Within DFT (LDA), Pb3ZrTi2O9 (Pm) (remark: doubtful) is found to have a mean electron mass of 0.90 m_e.